Computed values

Compound & Space group & Case & Theory & Volume per atom [Å3/atom] \\
\hline
AgCu2Al & R-3m & at 16 GPa & PET-MAD-S 1.6 (machine-learned potential) & 12 \\